Relaxed structures from a DFT study of interstitial Na at the perfect screw dislocation in Ge (Fd-3m)

They can include metastable forms and reference structures, such as a clean host or a free molecule. Learned potentials proposed many of the starting structures, and made any amorphous part.

The defect in the dipole's cell (Ge576Na, net moment 1 μB), relaxed in r2SCAN:
577
Lattice="21.2816 -19.7002 2.0054 20.7081 19.7002 -2.014 0 0 16.0607" pbc="T T T"
Ge 30.17 10.263 -0.994
Ge 27.835 9.492 -0.764
Ge 13.868 6.897 -0.659
Ge 13.874 9.354 -0.724
Ge 25.516 6.2 -0.554
Ge 16.189 10.201 -0.585
Ge 23.173 10.288 -0.563
Ge 16.19 12.661 -0.555
Ge 25.486 13.595 -0.604
Ge 18.553 6.136 -0.488
Ge 20.866 6.983 -0.475
Ge 20.857 9.442 -0.521
Ge 23.167 12.75 -0.514
Ge 18.503 13.505 -0.473
Ge 18.585 3.679 -0.341
Ge 18.48 15.964 -0.339
Ge 20.784 16.822 -0.314
Ge 20.719 19.277 -0.059
Ge 14.19 -0.474 0.047
Ge 16.448 0.378 -0.035
Ge 40.815 0.404 -0.002
Ge 5.838 0.473 0.089
Ge 30.088 0.584 0.324
Ge 25.755 -3.659 0.407
Ge 14.116 -2.937 0.37
Ge 5.714 2.921 0.376
Ge 36.077 3.624 0.395
Ge 28.074 -2.806 0.557
Ge 33.767 2.748 0.554
Ge 8.047 3.668 0.629
Ge 11.827 -6.292 0.749
Ge 11.837 -3.873 0.665
Ge 8.046 6.147 0.732
Ge 30.462 -6.979 0.873
Ge 31.344 7.005 0.916
Ge 10.361 9.414 1.01
Ge 31.353 9.46 0.971
Ge 9.471 -6.978 1.09
Ge 10.36 6.947 1.091
Ge 32.78 -6.187 1.23
Ge 28.985 6.317 1.241
Ge 12.698 10.182 1.236
Ge 32.788 -3.711 1.341
Ge 26.672 10.299 1.295
Ge 7.064 -2.771 1.44
Ge 12.753 2.796 1.405
Ge 28.918 3.904 1.408
Ge 15.052 6.101 1.397
Ge 17.364 9.397 1.439
Ge 24.347 9.477 1.428
Ge 26.673 12.766 1.352
Ge 15.016 13.477 1.439
Ge 15.071 3.64 1.55
Ge 22.038 6.168 1.541
Ge 17.371 6.938 1.492
Ge 24.351 7.017 1.464
Ge 19.679 10.242 1.486
Ge 19.671 12.7 1.528
Ge 21.983 13.547 1.519
Ge 4.75 -3.638 1.564
Ge 35.116 -2.945 1.574
Ge 26.665 2.921 1.616
Ge 10.754 -0.568 1.673
Ge 19.756 2.856 1.704
Ge 22.06 3.709 1.684
Ge 21.951 16.004 1.662
Ge 35 -0.497 1.865
Ge 26.633 0.455 1.914
Ge 17.542 -0.454 2.034
Ge 24.375 -0.399 1.995
Ge 2.292 0.439 1.986
Ge 12.971 0.369 1.963
Ge 19.842 0.403 1.979
Ge 37.313 0.375 1.98
Ge 6.972 -0.34 2.12
Ge 20.044 -16.841 2.271
Ge 22.348 -15.984 2.294
Ge 22.236 -3.699 2.301
Ge 17.596 -2.91 2.274
Ge 24.541 -2.846 2.344
Ge 37.264 2.825 2.35
Ge 22.321 -13.525 2.432
Ge 19.956 -7 2.438
Ge 22.27 -6.156 2.448
Ge 15.289 -3.753 2.38
Ge 4.544 3.741 2.389
Ge 17.659 -12.763 2.478
Ge 24.635 -12.685 2.511
Ge 17.65 -10.301 2.529
Ge 24.634 -10.225 2.544
Ge 19.967 -9.459 2.483
Ge 15.303 -6.208 2.523
Ge 15.338 -13.606 2.575
Ge 26.956 -6.924 2.619
Ge 10.625 -2.893 2.611
Ge 12.986 -9.488 2.741
Ge 26.951 -9.382 2.684
Ge 12.99 -7.039 2.744
Ge 29.312 -3.654 2.689
Ge 32.538 3.653 2.674
Ge 29.293 -6.129 2.815
Ge 9.201 3.005 2.763
Ge 32.543 6.12 2.828
Ge 9.103 0.596 3.048
Ge 30.091 0.606 2.964
Ge 30.169 10.285 3.034
Ge 33.986 -7.065 3.234
Ge 8.298 -6.122 3.168
Ge 11.55 6.109 3.17
Ge 8.315 -3.65 3.286
Ge 30.196 3.014 3.264
Ge 11.553 3.639 3.315
Ge 27.83 7.046 3.31
Ge 13.869 9.387 3.295
Ge 27.837 9.502 3.288
Ge 31.623 -2.898 3.357
Ge 13.874 6.923 3.362
Ge 16.192 10.207 3.429
Ge 25.482 13.583 3.4
Ge 18.545 6.128 3.525
Ge 25.514 6.209 3.472
Ge 20.86 6.976 3.536
Ge 20.853 9.435 3.492
Ge 23.169 10.281 3.451
Ge 16.186 12.665 3.458
Ge 23.164 12.74 3.499
Ge 18.498 13.512 3.543
Ge 36.288 -3.764 3.58
Ge 3.546 -2.836 3.632
Ge 16.262 2.815 3.618
Ge 25.515 3.752 3.615
Ge 38.594 -2.915 3.691
Ge 23.219 2.893 3.719
Ge 18.572 3.669 3.671
Ge 18.476 15.972 3.679
Ge 20.78 16.825 3.705
Ge 38.542 -0.456 3.931
Ge 27.961 -0.346 3.87
Ge 3.381 -0.392 3.983
Ge 21.001 -0.423 4.02
Ge 16.311 0.37 3.987
Ge 23.282 0.439 3.989
Ge 33.977 0.375 3.992
Ge 40.841 0.402 3.986
Ge 20.7 19.279 3.983
Ge 13.991 -0.49 4.097
Ge 5.638 0.46 4.07
Ge 23.523 -16.808 4.274
Ge 18.868 -16.027 4.314
Ge 18.763 -3.732 4.3
Ge 21.069 -2.878 4.276
Ge 31.766 -0.573 4.295
Ge 18.79 -6.189 4.439
Ge 25.742 -3.645 4.417
Ge 14.114 -2.937 4.385
Ge 5.713 2.922 4.392
Ge 36.069 3.645 4.42
Ge 18.835 -13.567 4.463
Ge 25.807 -13.503 4.521
Ge 21.151 -12.72 4.451
Ge 21.141 -10.259 4.493
Ge 23.46 -9.418 4.535
Ge 16.476 -7.027 4.518
Ge 23.453 -6.956 4.482
Ge 28.058 -2.781 4.538
Ge 14.165 -12.783 4.631
Ge 16.481 -9.486 4.552
Ge 25.772 -6.112 4.579
Ge 11.781 -3.684 4.642
Ge 33.752 2.797 4.577
Ge 28.128 -12.689 4.695
Ge 14.165 -10.327 4.696
Ge 28.129 -10.232 4.708
Ge 7.992 3.857 4.684
Ge 11.781 -6.161 4.751
Ge 8.001 6.276 4.763
Ge 30.467 -6.992 4.891
Ge 31.353 6.963 4.901
Ge 30.459 -9.452 4.964
Ge 10.365 9.421 5.024
Ge 31.353 9.428 4.973
Ge 9.464 -6.953 5.12
Ge 10.356 6.961 5.099
Ge 32.822 -6.304 5.223
Ge 32.837 -3.883 5.298
Ge 29.036 6.166 5.257
Ge 12.696 10.196 5.276
Ge 26.651 10.328 5.312
Ge 7.074 -2.812 5.422
Ge 29.022 3.688 5.37
Ge 15.051 6.085 5.411
Ge 24.339 9.478 5.447
Ge 26.655 12.782 5.374
Ge 12.763 2.758 5.452
Ge 17.369 6.933 5.508
Ge 24.34 7.019 5.482
Ge 17.363 9.395 5.454
Ge 19.681 10.24 5.5
Ge 19.674 12.701 5.539
Ge 15.02 13.473 5.46
Ge 21.99 13.55 5.531
Ge 4.756 -3.657 5.566
Ge 35.115 -2.945 5.587
Ge 26.696 2.924 5.618
Ge 15.08 3.619 5.57
Ge 22.029 6.173 5.557
Ge 9.071 0.549 5.689
Ge 19.744 2.857 5.716
Ge 22.045 3.715 5.697
Ge 21.962 16.01 5.674
Ge 35.193 -0.482 5.904
Ge 26.816 0.475 5.89
Ge 17.535 -0.458 6.001
Ge 6.854 -0.387 5.985
Ge 24.502 -0.392 6.002
Ge 19.817 0.402 5.97
Ge 37.448 0.374 6
Ge 12.854 0.324 6.127
Ge 2.291 0.436 6.054
Ge 20.051 -16.845 6.281
Ge 22.355 -15.994 6.305
Ge 22.244 -3.691 6.319
Ge 17.587 -2.912 6.281
Ge 22.327 -13.534 6.446
Ge 15.283 -3.76 6.399
Ge 24.555 -2.839 6.368
Ge 37.281 2.819 6.351
Ge 4.543 3.739 6.401
Ge 17.659 -12.754 6.495
Ge 24.642 -12.692 6.526
Ge 17.652 -10.294 6.545
Ge 19.969 -9.453 6.501
Ge 19.96 -6.994 6.457
Ge 15.301 -6.217 6.53
Ge 22.276 -6.15 6.465
Ge 15.341 -13.594 6.599
Ge 24.632 -10.234 6.558
Ge 26.949 -6.956 6.626
Ge 9.201 2.872 6.63
Ge 12.978 -9.493 6.722
Ge 26.958 -9.421 6.692
Ge 12.979 -7.033 6.707
Ge 29.271 -3.67 6.669
Ge 32.511 3.645 6.714
Ge 29.273 -6.141 6.821
Ge 10.626 -3.021 6.775
Ge 32.524 6.118 6.845
Ge 31.734 -0.623 6.929
Ge 30.17 10.26 7.036
Ge 10.726 -0.612 7.062
Ge 8.276 -6.116 7.196
Ge 31.622 -3.033 7.217
Ge 11.529 6.104 7.178
Ge 33.984 -7.051 7.287
Ge 8.275 -3.65 7.336
Ge 11.511 3.632 7.299
Ge 27.828 7.041 7.262
Ge 13.873 9.354 7.304
Ge 27.834 9.491 7.266
Ge 30.198 2.893 7.38
Ge 13.867 6.897 7.371
Ge 16.189 10.2 7.445
Ge 25.484 13.597 7.429
Ge 18.552 6.136 7.543
Ge 25.517 6.2 7.476
Ge 20.856 9.443 7.511
Ge 23.171 10.29 7.469
Ge 16.19 12.66 7.474
Ge 23.165 12.751 7.518
Ge 36.288 -3.771 7.585
Ge 3.566 -2.839 7.639
Ge 16.279 2.823 7.646
Ge 25.518 3.743 7.617
Ge 20.865 6.983 7.557
Ge 18.503 13.504 7.557
Ge 38.589 -2.915 7.714
Ge 23.216 2.892 7.719
Ge 18.583 3.679 7.692
Ge 18.48 15.963 7.691
Ge 20.784 16.821 7.716
Ge 33.861 0.324 7.853
Ge 38.542 -0.461 7.992
Ge 3.521 -0.391 8.007
Ge 20.979 -0.423 8.01
Ge 27.835 -0.395 8.017
Ge 16.448 0.378 7.997
Ge 23.278 0.435 7.958
Ge 40.821 0.403 8.027
Ge 20.72 19.276 7.971
Ge 14.19 -0.475 8.079
Ge 5.838 0.474 8.12
Ge 23.518 -16.806 8.299
Ge 18.876 -16.022 8.324
Ge 18.756 -3.727 8.312
Ge 21.062 -2.877 8.288
Ge 30.051 0.553 8.252
Ge 25.745 -3.669 8.434
Ge 14.116 -2.938 8.401
Ge 5.714 2.921 8.406
Ge 36.075 3.625 8.419
Ge 18.841 -13.564 8.473
Ge 25.809 -13.503 8.546
Ge 21.154 -12.721 8.461
Ge 21.143 -10.263 8.505
Ge 23.46 -9.423 8.549
Ge 16.466 -7.029 8.534
Ge 23.45 -6.964 8.497
Ge 18.782 -6.186 8.453
Ge 14.148 -12.772 8.647
Ge 16.474 -9.488 8.569
Ge 25.769 -6.131 8.59
Ge 28.062 -2.824 8.574
Ge 33.764 2.751 8.558
Ge 14.147 -10.304 8.708
Ge 11.836 -3.874 8.696
Ge 8.047 3.668 8.659
Ge 28.123 -12.67 8.762
Ge 28.125 -10.217 8.754
Ge 11.826 -6.293 8.779
Ge 8.046 6.147 8.763
Ge 30.462 -6.983 8.897
Ge 31.353 6.978 8.923
Ge 30.462 -9.449 8.979
Ge 10.36 9.413 9.04
Ge 31.357 9.439 8.991
Ge 9.471 -6.98 9.121
Ge 10.36 6.947 9.122
Ge 32.784 -6.202 9.243
Ge 32.803 -3.732 9.32
Ge 28.948 3.871 9.298
Ge 28.996 6.293 9.255
Ge 12.698 10.182 9.265
Ge 26.672 10.298 9.324
Ge 12.752 2.797 9.436
Ge 15.051 6.103 9.428
Ge 26.673 12.766 9.383
Ge 7.063 -2.769 9.471
Ge 17.37 6.94 9.523
Ge 24.353 7.017 9.493
Ge 17.362 9.398 9.471
Ge 24.347 9.476 9.459
Ge 19.678 10.242 9.517
Ge 15.015 13.473 9.469
Ge 4.749 -3.636 9.597
Ge 35.122 -2.953 9.597
Ge 26.685 2.92 9.625
Ge 15.07 3.642 9.582
Ge 22.039 6.168 9.572
Ge 19.669 12.701 9.559
Ge 21.981 13.547 9.55
Ge 10.753 -0.567 9.703
Ge 19.758 2.856 9.736
Ge 22.062 3.708 9.715
Ge 21.95 16.004 9.694
Ge 35.007 -0.507 9.869
Ge 26.634 0.457 9.941
Ge 24.376 -0.4 10.025
Ge 2.293 0.439 10.017
Ge 12.971 0.369 9.993
Ge 19.842 0.403 10.014
Ge 37.318 0.37 10.002
Ge 17.542 -0.455 10.066
Ge 6.971 -0.338 10.152
Ge 20.046 -16.842 10.298
Ge 22.349 -15.985 10.323
Ge 22.236 -3.7 10.331
Ge 17.596 -2.911 10.306
Ge 15.288 -3.755 10.41
Ge 24.541 -2.847 10.373
Ge 37.27 2.821 10.366
Ge 4.544 3.74 10.419
Ge 22.32 -13.527 10.462
Ge 17.657 -12.764 10.506
Ge 24.634 -12.689 10.541
Ge 19.966 -9.46 10.512
Ge 19.955 -7.001 10.468
Ge 22.269 -6.157 10.478
Ge 15.337 -13.607 10.599
Ge 17.649 -10.302 10.558
Ge 24.631 -10.229 10.574
Ge 26.949 -6.935 10.648
Ge 15.302 -6.211 10.553
Ge 10.624 -2.893 10.641
Ge 26.947 -9.39 10.714
Ge 29.286 -3.682 10.709
Ge 32.545 3.645 10.692
Ge 12.985 -9.494 10.768
Ge 12.989 -7.044 10.773
Ge 29.286 -6.151 10.842
Ge 9.2 3.006 10.794
Ge 30.113 0.551 10.867
Ge 32.545 6.115 10.851
Ge 9.102 0.596 11.079
Ge 30.174 10.277 11.054
Ge 8.298 -6.122 11.197
Ge 30.164 3.016 11.198
Ge 11.549 6.11 11.201
Ge 33.985 -7.066 11.26
Ge 8.314 -3.65 11.316
Ge 31.623 -3.025 11.348
Ge 11.552 3.64 11.346
Ge 27.838 7.032 11.323
Ge 13.866 9.391 11.328
Ge 27.843 9.492 11.31
Ge 13.873 6.927 11.394
Ge 25.482 13.582 11.43
Ge 25.519 6.206 11.499
Ge 20.853 9.435 11.522
Ge 16.19 10.209 11.461
Ge 23.169 10.28 11.481
Ge 16.183 12.667 11.49
Ge 23.164 12.74 11.529
Ge 36.286 -3.769 11.608
Ge 16.262 2.816 11.649
Ge 25.536 3.748 11.634
Ge 18.545 6.129 11.556
Ge 20.861 6.976 11.567
Ge 18.496 13.513 11.574
Ge 38.592 -2.916 11.721
Ge 3.544 -2.835 11.664
Ge 23.233 2.893 11.745
Ge 18.573 3.669 11.702
Ge 18.473 15.973 11.712
Ge 20.777 16.826 11.736
Ge 27.988 -0.348 11.882
Ge 38.54 -0.458 11.96
Ge 3.379 -0.392 12.015
Ge 16.31 0.37 12.018
Ge 23.291 0.439 12.022
Ge 33.998 0.361 12.002
Ge 40.84 0.401 12.016
Ge 20.696 19.279 12.015
Ge 13.99 -0.49 12.128
Ge 21.008 -0.422 12.052
Ge 5.636 0.461 12.101
Ge 31.816 -0.722 12.174
Ge 23.523 -16.808 12.304
Ge 18.872 -16.028 12.341
Ge 18.765 -3.731 12.33
Ge 21.072 -2.877 12.307
Ge 25.745 -3.645 12.446
Ge 14.114 -2.938 12.415
Ge 5.712 2.922 12.423
Ge 36.102 3.652 12.445
Ge 18.834 -13.567 12.491
Ge 21.15 -12.72 12.481
Ge 21.141 -10.26 12.522
Ge 16.477 -7.028 12.548
Ge 23.453 -6.956 12.512
Ge 18.791 -6.189 12.469
Ge 25.806 -13.504 12.552
Ge 16.481 -9.487 12.582
Ge 23.46 -9.419 12.565
Ge 25.773 -6.113 12.608
Ge 28.063 -2.782 12.567
Ge 33.79 2.817 12.603
Ge 14.165 -12.784 12.656
Ge 28.128 -12.691 12.726
Ge 14.165 -10.328 12.725
Ge 28.128 -10.235 12.739
Ge 11.78 -3.685 12.671
Ge 7.991 3.857 12.716
Ge 11.781 -6.163 12.78
Ge 8.001 6.276 12.794
Ge 30.464 -6.996 12.924
Ge 31.36 6.972 12.924
Ge 30.457 -9.456 12.995
Ge 31.355 9.435 13
Ge 9.465 -6.959 13.145
Ge 10.355 6.962 13.131
Ge 10.364 9.422 13.057
Ge 32.824 -6.322 13.258
Ge 32.843 -3.904 13.344
Ge 29.042 6.183 13.283
Ge 12.695 10.199 13.313
Ge 26.656 10.321 13.337
Na 31.175 1.607 13.426
Ge 29.015 3.713 13.412
Ge 15.05 6.086 13.441
Ge 26.657 12.776 13.401
Ge 7.073 -2.812 13.452
Ge 12.763 2.758 13.482
Ge 17.369 6.934 13.539
Ge 24.344 7.016 13.51
Ge 17.363 9.395 13.485
Ge 24.342 9.475 13.475
Ge 19.681 10.24 13.53
Ge 15.018 13.476 13.494
Ge 4.755 -3.658 13.597
Ge 35.117 -2.95 13.616
Ge 15.079 3.62 13.6
Ge 22.031 6.172 13.585
Ge 19.674 12.701 13.57
Ge 21.989 13.55 13.561
Ge 9.07 0.549 13.72
Ge 19.751 2.857 13.745
Ge 26.699 2.924 13.652
Ge 22.055 3.714 13.724
Ge 21.961 16.011 13.704
Ge 35.189 -0.489 13.937
Ge 26.85 0.475 13.92
Ge 17.537 -0.457 14.03
Ge 6.854 -0.387 14.015
Ge 24.525 -0.389 14.031
Ge 19.82 0.402 13.999
Ge 37.446 0.37 14.029
Ge 2.288 0.437 14.085
Ge 12.853 0.324 14.157
Ge 20.05 -16.846 14.311
Ge 22.354 -15.994 14.335
Ge 22.25 -3.687 14.35
Ge 17.589 -2.911 14.311
Ge 15.284 -3.758 14.428
Ge 24.564 -2.837 14.399
Ge 37.285 2.816 14.39
Ge 4.541 3.74 14.432
Ge 22.326 -13.535 14.476
Ge 17.661 -12.752 14.526
Ge 19.971 -9.451 14.531
Ge 19.963 -6.992 14.487
Ge 22.279 -6.148 14.496
Ge 15.341 -13.586 14.628
Ge 24.641 -12.693 14.557
Ge 17.654 -10.291 14.576
Ge 24.631 -10.235 14.589
Ge 15.303 -6.215 14.56
Ge 26.956 -9.423 14.723
Ge 12.98 -7.03 14.736
Ge 26.946 -6.958 14.657
Ge 29.257 -3.677 14.706
Ge 9.201 2.872 14.661
Ge 12.981 -9.489 14.752
Ge 10.626 -3.021 14.805
Ge 32.526 3.748 14.823
Ge 29.269 -6.146 14.854
Ge 32.528 6.197 14.896
Ge 31.741 -0.686 15.039
Ge 10.725 -0.613 15.092
Ge 8.278 -6.12 15.223
Ge 11.529 6.104 15.208
Ge 33.981 -7.046 15.333
Ge 31.613 -3.084 15.27
Ge 11.511 3.631 15.329
Ge 27.826 7.041 15.295
Ge 8.276 -3.653 15.364
Ge 30.163 3.008 15.549
Ge 36.283 -3.767 15.623
Ge 38.586 -2.914 15.747
Ge 3.566 -2.839 15.669
Ge 16.281 2.823 15.674
Ge 25.522 3.743 15.652
Ge 23.22 2.892 15.751
Ge 33.865 0.317 15.894
Ge 38.535 -0.46 16.028
Ge 3.52 -0.391 16.037
Ge 20.985 -0.422 16.037
Ge 23.287 0.435 15.984
Ge 27.873 -0.37 16.062
Ge 23.516 -16.806 16.33
Ge 18.759 -3.723 16.341
Ge 21.065 -2.875 16.317
Ge 18.878 -16.022 16.355
Ge 18.841 -13.564 16.504
Ge 21.155 -12.719 16.492
Ge 21.144 -10.261 16.536
Ge 23.453 -6.959 16.528
Ge 18.786 -6.182 16.483
Ge 25.809 -13.502 16.577
Ge 16.482 -9.478 16.6
Ge 23.462 -9.419 16.58
Ge 16.471 -7.021 16.565
Ge 25.774 -6.123 16.622
Ge 14.165 -12.75 16.684
Ge 14.155 -10.286 16.74
Ge 28.122 -12.668 16.793
Ge 28.125 -10.215 16.785
Ge 30.462 -9.445 17.012
